Computed values

cubic MnCoIrSi (manganese cobalt iridium silicide) (space group F-43m, cubic), double counting: fixed, kelvin: 600
functional: PBEsol+DMFT at 600 K with a fixed double counting
spectral weight on magnetic ions normalised to the total at the poorer edge of the DMFT energy gap, assigned 0 if there is no gap or a broad band sets it: 0.0 %

tetragonal intermetallic LiCo3Rh4 (space group P4/mmm, tetragonal), double counting: fixed, kelvin: 600
functional: PBEsol+DMFT at 600 K with a fixed double counting
spectral weight on magnetic ions normalised to the total at the poorer edge of the DMFT energy gap, assigned 0 if there is no gap or a broad band sets it: 0.0 %